Formula, Space group, Theory, Result
tetragonal LaVO4, -, r2SCAN meta-GGA, La 5d electron count per atom (filled states) 1.1; normalized first moment of the occupied La 5d projected density of states about the VBM -2.31 eV; La 4f electron count per atom (filled states) 0.2; normalized first moment of the occupied La 4f projected density of states about the VBM -1.39 eV; V 3d electron count per atom (filled states) 2.9; normalized first moment of the occupied V 3d projected density of states about the VBM -2.76 eV
spinel MgSc2Se4, Fd-3m, r2SCAN meta-GGA, Sc 3d electron count per atom (filled states) 1.6; Se 4p electron count per atom (filled states) 5.0; normalized first moment of the occupied Se 4p projected density of states about the VBM -2.05 eV